First-principles data

COTe (space group R3m), +1% uniaxial strain along [11-20] | HSE06+D3 (remark: doubtful: the differences between the cells may be largely numerical noise or rounding) | lowest optical phonon at the zone centre (negative if imaginary): 68.56 cm⁻¹
η-AuSn<sub>4</sub> (space group Ccce), uniaxial [010] strain of +2% | r²SCAN | computed band gap: 0.00 eV